compound & case & method & remark & result \\
\hline
freestanding (001)-oriented monoclinic Hf$_{0.5}$Zr$_{0.5}$O$_{2}$ (P21/c) thin film with a thickness of 6 cation layers & ordering: alternating Hf/Zr planes, surface substitution: O → NH, 2 per face per cell, cell area: 27 Å² & PBEsol on r2SCAN+rVV10 geometries & not checked against measurements & surface energy (mean of both faces, relative to the crystal and free NH3 and H2O at 0 K) 2.73 J/m2; energy relative to the bulk monoclinic (P21/c) phase and free NH3 and H2O at 0 K 754.4 meV per cation; energy of the crystal that it was cut from relative to the bulk monoclinic (P21/c) phase 0.1 meV per cation; energy change from the bare film (per O replaced by NH, taking up NH3 and giving off H2O, negative if favorable) 0.918 eV \\
freestanding ($\bar{1}$01)-oriented monoclinic ZrO$_{2}$ (P21/c) thin film with a thickness of 8 cation layers & 5 H$_{2}$O adsorbed on each surface per 35 Å² cell & PBEsol on r2SCAN+rVV10 geometries & the same calculation in r2SCAN+rVV10 missed its lab check & surface energy (mean of both faces, relative to the crystal and free H2O at 0 K) -0.95 J/m2; energy change from the bare film (per H2O taken up, negative if favorable) -1.011 eV \\
a free-standing (011) film of 8 cation layers cut from polar orthorhombic (Pca21) HfO2 & polar axis c, with 4 H2O taken up on each face and 1 × (H⁺ taken off on the positive face and H⁺ added on the negative face) per 37 Å² cell & r2SCAN on r2SCAN+rVV10 geometries & not checked against measurements & surface energy (mean of both faces, relative to the crystal and free H2O at 0 K) -0.45 J/m2; energy relative to the bulk monoclinic (P21/c) phase and free H2O at 0 K -67.7 meV per cation; energy of the crystal that it was cut from relative to the bulk monoclinic (P21/c) phase 61.7 meV per cation \\